Calculated properties

formula  space group  system  functional  remark  result
AlMe2(OiPr) adsorbed on bare amorphous InGaZnO4  -  coverage 0.86 × 10¹⁴ cm⁻², molecular state  rev-vdW-DF2//r2SCAN+rVV10  not checked against measurements; one small patch, and a learned potential made the glass; counts from the monomer, though the vapour can be largely dimers  adsorption energy E_ads (negative = exothermic) -2.93 eV
second transition state in the aqueous cleavage of the Si-Si bond of Si(OH)2F-SiH3 (a cluster model of silicon) by F⁻  -  3 further explicit waters, etchant at 1 mol/L, associative path; at this point: Si-Si breaks  B3LYP-D4/C-PCM  -  Si–Si distance to the leaving group 3.218 Å; modulus of the imaginary frequency ω_i 169 cm^-1
Zn interstitial in a-Al2SiO5  -  electron chemical potential at midgap  DFT (r2SCAN)  not checked against measurements; a learned potential made the glass  q of the most stable charge state 2 e
bare tungsten(110) versus amorphous SiO2, OH coverage 4.1 nm⁻²  -  initial uptake of (cyclopentadienyl)tris(dimethylamido)hafnium after the inhibitor pyrrole (100 Pa; a layer with a one-molecule gap in each cell wherever it stays), p_precursor = 10 Pa  transition-state theory on r2SCAN+rVV10 (no better than guessing on published processes)  this method missed its lab check on sticking probabilities; first steps on ideal surfaces, not a film's selectivity; one patch of a glass that a learned potential made; the slab has a lower form; this approach missed its lab check on selectivity; uptake on SiO2 is rough; uptake on W(110) is rough  log10[uptake rate on W(110) / uptake rate on SiO2] at 150 °C -5.2; log10[uptake rate on W(110) / uptake rate on SiO2] at 250 °C -6.3; log10[uptake rate on W(110) / uptake rate on SiO2] at 350 °C -7.1
Pd5CdAs  P4/mmm  r2SCAN structure  r2SCAN + SOC + Boltzmann transport with a constant relaxation time  the same calculation in r2SCAN missed its lab check on Hall coefficients for a constant mean free path; a component's sign depends on the scattering that is assumed  ordinary Hall coefficient for B ∥ a and ω_cτ ≪ 1 at 295 K (R_H < 0 for electrons) 1.53 ×10⁻¹⁰ m³/C; ordinary Hall resistivity per unit field ρ_H/B at 295 K for weak B along c (negative for electron-like conduction) -1.50 ×10⁻¹⁰ m³/C; directional mean of the ordinary Hall coefficient for ω_cτ ≪ 1 at 295 K (R_H < 0 for electrons) 0.524 ×10⁻¹⁰ m³/C
BPSG dielectric containing three boron and two phosphorus atoms per 14 silicon atoms (represented by Si28B6P4O75)  -  one H2 molecule, one cell's bottleneck, 5 Si/1 B/1 P/7 O ring, center 2.27 Å from nearest pristine-glass atom, min. contact 2.39 Å (H–O)  transition-state theory on r2SCAN+rVV10  not checked against measurements; the glass is a bond-switching model; one of the path's saddles is unconfirmed, so the barrier may be too low; uncertain by an order of magnitude or more; a real film may be far more permeable  log₁₀ gas permeability in mol·m/(m²·s·Pa), that cell, dilute limit, 25 °C -17.3; log₁₀ gas permeability in mol·m/(m²·s·Pa), that cell, dilute limit, 200 °C -15.7; log₁₀ gas permeability in mol·m/(m²·s·Pa), that cell, dilute limit, 400 °C -14.9; log₁₀ gas permeability in mol·m/(m²·s·Pa), that cell, dilute limit, 900 °C -13.9
diamond-cubic Ge  Fd-3m  Ti on Ge's site, at the measured lattice, charge 0, atom: Ge with 3 Ge at 2.45 Å and 1 Ti at 2.52 Å, 2.5 Å from the defect  PBEsol ΔSCF on r2SCAN geometries  such values missed their lab check; one k-point can split like atoms by about 0.3 eV; less sure, as charge may have moved towards the hole  Ge 2p XPS chemical shift relative to the defect-free host -0.47 eV
aqueous [Ru(C3H4N2)(OH)(H2O)4]²⁺ ion  -  octahedral, doublet, ligand bound by 1 ring N, protonated at ring N; ligand, in any protonation state: pyrazole  B3LYP-D4/C-PCM with no outer waters  -  Ru–N(ring) bond length 2.011 Å; ruthenium–hydroxide bond length 1.919 Å; minimum Ru–O(H2O) bond distance 2.106 Å; longest Ru–O(H2O) bond 2.135 Å
H12Si108 model of a-Si:H with 10% H  -  reaction Si-H + H2O → Si-OH + H2 of one molecule with one Si-H bond, at one 1.49 Å bond picked as typical, with the attacked Si bonded to H at 1.49, H at 1.49, Si at 2.34 and Si at 2.36 Å, and the leaving H to 1 Si  PBE0-D3(BJ) on r2SCAN+rVV10 geometries  a learned potential made the glass  calculated E_g (Γ point, unreacted cell without the molecule) 2.44 eV; calculated HOMO–LUMO gap of the reactant-complex cell at Γ 2.39 eV; calculated zone-centre energy gap of the cell at the reaction's saddle point 2.42 eV; calculated Γ-point electronic gap of the cell in the reaction's final state 2.42 eV
cubic W (tungsten)  Im-3m  free-standing [100] NW (diameter 1.01 nm), 16 atoms per period  DFT (r2SCAN)  -  mean change in bond length after relaxation, relative to the as-cut structure -2.2 %; greatest width of the nanowire between atomic centres 9.0 Å
gas-phase reaction SiF3(OMe) → SiF2(OMe) + F  -  -  PBE0-D3(BJ)  -  Si-F internuclear distance to the outgoing ligand in the undissociated reactant 1.573 Å; Wiberg-Mayer bond order to the leaving group (total) 0.68; relaxed force constant of the breaking bond 586 N/m; q_Bader(LG), reactant (LG = leaving group) -0.85 e; vertical electronic dissociation energy (unrelaxed fragments) 667 kJ mol⁻¹
wurtzite GaN with Zn on 16.7% of the cation sites and Si on 16.7% of the cation sites  -  (0001) film at +2% biaxial strain, one quasi-random Ga32Zn8Si8N48 cell  DFT (PBEsol)  the same calculation in r2SCAN+rVV10 missed its lab check  high-frequency relative permittivity ε_∞ perpendicular to c 5.96; optical dielectric constant along the c-axis 6.04
Si in place of one Ta atom 1.3 Å below the Al-terminated Al3Ta(110) surface  -  Si relaxes off the site  BEEF-vdW on rescaled rev-vdW-DF2 geometries  the same calculation in rev-vdW-DF2 missed its lab check on pure metals  energy to replace one tantalum atom with silicon using the elemental solids as reservoirs 2.19 eV; segregation energy E_seg with respect to the same type of site at a depth of 4.0 Å (negative if this site is favoured) -0.21 eV
amorphous SiO2 with 4.1 OH per nm²  -  reaction O-H* + HfCl4 → O-HfCl3* + HCl at a full inhibitor layer of tris(dimethylamino)(methyl)silane (bound by SiMe(NMe2)3 + H* → SiC5H15N2* + C2H7N; 1.4 per nm²), 1.45 nm² cell  r2SCAN+rVV10  one patch of a glass that a learned potential made; the slab has a lower form  QTAIM charge of the reacting Hf atom at the transition state 2.50 e; QTAIM charge of the reacting Cl atom at the transition state -0.34 e
reaction [Cu(NH3)(H2O)4]²⁺ + NH3 ⇌ [Cu(NH3)2(H2O)4]²⁺ in aqueous solution  -  -  r2SCAN-D4/SMD//B3LYP-D4 with 12 explicit outer waters  the same calculation in ωB97M-V/SMD missed its lab check; the method's mean absolute error on like measurements is 1.9 log units  log10 K_assoc at T = 25 °C 4.9
isolated system of one neutral bromine atom and one neutral rhenium atom  -  lowest-lying state found, measured from the free-atom dissociation limit  scalar-relativistic CCSD(T)  not checked against measurements; lacks spin-orbit coupling, which matters here  interatomic potential energy U(r) at r = 1.1 Å 136.0 eV; interatomic potential energy U(r) at r = 1.2 Å 86.70 eV; interatomic potential energy U(r) at r = 1.3 Å 55.47 eV; interatomic potential energy U(r) at r = 1.4 Å 35.41 eV; interatomic potential energy U(r) at r = 1.5 Å 22.42 eV; interatomic potential energy U(r) at r = 1.6 Å 13.50 eV